Calculations on Zr5Al2C3 (R-3m) (+1.5% uniaxial strain along [11-20]) with PBEsol yield an electronic density of states near the Fermi level (within about 0.2 eV) of 0.299 states/eV per atom, a strain energy of 3.008 meV atom⁻¹ and an axial stress under uniaxial loading (tensile positive) of 3.943 GPa.
Calculations on Hg2STe (No. 160) (+0.75% axial strain in the [11-20] direction) with TPSS yield an electronic density of states near the Fermi level (within about 0.2 eV) of 0.056 states/eV per atom.
Calculations on CeZr (R-3m) (+1% biaxial strain in the (0001) plane) with PBEsol yield an electronic density of states near the Fermi level (within about 0.2 eV) of 2.443 states/eV per atom, a mean carrier speed at the Fermi energy of 2.666 10⁵ m/s, a strain energy of 1.481 meV atom⁻¹ and a mean in-plane normal stress in the tension-positive convention of 1.170 GPa.
Calculations on PtCuW2 (No. 25) (keeping the W2IrPt lattice) with PBEsol yield an electronic density of states near the Fermi level (within about 0.2 eV) of 0.536 states/eV per atom and a mean carrier speed at the Fermi energy of 3.938 10⁵ m/s.
Calculations on hcp Pd (No. 194) with LDA yield an electronic density of states near the Fermi level (within about 0.2 eV) of 2.296 states/eV per atom and a mean carrier speed at the Fermi energy of 2.568 10⁵ m/s.
Calculations on RuSi2 (No. 225) with PBE yield an electronic density of states near the Fermi level (within about 0.2 eV) of 0.768 states/eV per atom and a mean carrier speed at the Fermi energy of 5.488 10⁵ m/s.
With PBEsol, we obtain for Pb4AuRh (No. 97) (+0.8% axial strain in the [110] direction) an electronic density of states near the Fermi level (within about 0.2 eV) of 0.519 states/eV per atom, a strain energy of 0.265 meV atom⁻¹ and an axial stress under uniaxial loading (tensile positive) of 0.480 GPa.
With optB86b-vdW, we obtain for LiMgPdHg (F-43m) an electronic density of states near the Fermi level (within about 0.2 eV) of 0.352 states/eV per atom and a mean carrier speed at the Fermi energy of 9.460 10⁵ m/s.